r²SCAN run on CaSn₃Se₄ (#221) (remark: doubtful) finished: energy of mixing from SnSe and CaSe in the Fm-3m structure = -1.494 meV/atom